Calculated properties

At the r2SCAN-L level, TiVRu2 intermetallic (P4/mmm) (remark: doubtful: it includes the strain energy of another functional's geometry) shows a mixing enthalpy with respect to Pm-3m VRu and Pm-3m TiRu of 8.694 meV atom⁻¹.